When rhombohedral K2MnSnF6 [R-3] is calculated with r2SCAN+U, the energy separation to the next valence band of the same spin is 0.30 eV.
We ran r2SCAN meta-GGA on monoclinic Cu3OF5 [Pc] and found that its energy separation to the next valence band of the same spin is 0.01 eV.
We ran r2SCAN+rVV10 on rhombohedral Tl8PaSe6 [R-3] and found that its energy separation to the next valence band of the same spin is 1.11 eV and its splitting between the highest spin-up and highest spin-down valence states is 1.11 eV.
We ran r2SCAN meta-GGA on Cs3CaF7 [Cm] and found that its energy separation to the next valence band of the same spin is 0.00 eV.
When rhombohedral Na2TlPbCl6 [R3] is calculated with r2SCAN+rVV10, the energy separation to the next valence band of the same spin is 0.93 eV.
When Tl3Cd2VF9 [P-3m1] is calculated with r2SCAN+U, the energy separation to the next valence band of the same spin is 0.00 eV.
We ran r2SCAN+U on rhombohedral BiScCr2O6 [R3] and found that its energy separation to the next valence band of the same spin is 0.09 eV.
When triclinic Na4Cu(P3O9)2·4H2O [P-1] is calculated with r2SCAN meta-GGA, the energy separation to the next valence band of the same spin is 0.92 eV and the splitting between the highest spin-up and highest spin-down valence states is 0.69 eV.
We ran r2SCAN+U on Ni3Ti2Te3O16 [Cm] and found that its energy separation to the next valence band of the same spin is 0.15 eV.
We ran r2SCAN+U on orthorhombic FrMgNiF6 [Imma] and found that its energy separation to the next valence band of the same spin is 0.00 eV.
We ran r2SCAN+U on tetragonal Ca2FeO3Cl [P4/nmm] and found that its energy separation to the next valence band of the same spin is 0.00 eV.
We ran r2SCAN meta-GGA on monoclinic K3LiPu2O6 [C2/m] and found that its energy separation to the next valence band of the same spin is 0.00 eV.
When NiAl2Cl8 [C2/c] is calculated with r2SCAN+U+rVV10, the energy separation to the next valence band of the same spin is 0.00 eV.
We ran r2SCAN+U+rVV10 on monoclinic RbLiCoBr4 [P2_1/m] and found that its energy separation to the next valence band of the same spin is 0.30 eV.
When tetragonal EuGd(PO4)2 [I-4m2] is calculated with r2SCAN meta-GGA, the energy separation to the next valence band of the same spin is 0.01 eV and the splitting between the highest spin-up and highest spin-down valence states is 0.17 eV.
We ran r2SCAN+U on ZnMnWO6 [P42nm] and found that its energy separation to the next valence band of the same spin is 0.15 eV.
We ran r2SCAN+U on monoclinic BaMn(PO4)2 [C2/m] and found that its energy separation to the next valence band of the same spin is 0.01 eV.
We ran r2SCAN+U+rVV10 on monoclinic NaTiSnCl6 [C2/c] and found that its energy separation to the next valence band of the same spin is 0.46 eV.
When rhombohedral SrPd4O8 [R-3m] is calculated with r2SCAN meta-GGA, the energy separation to the next valence band of the same spin is 0.08 eV.
We ran r2SCAN+U on CaCrSi2O6 [Pbca] and found that its energy separation to the next valence band of the same spin is 0.00 eV.
When monoclinic CsCrP2S7 [C2] is calculated with r2SCAN meta-GGA, the energy separation to the next valence band of the same spin is 0.06 eV.
When hexagonal FrVBr3 [P6_3/mmc] is calculated with r2SCAN+U+rVV10, the energy separation to the next valence band of the same spin is 0.00 eV.
When tetragonal Sr3Cu2O4Br2 [I4/mmm] is calculated with r2SCAN+rVV10, the energy separation to the next valence band of the same spin is 0.00 eV.
We ran r2SCAN+U+rVV10 on triclinic MgV6O5F19 [P1] and found that its energy separation to the next valence band of the same spin is 0.40 eV.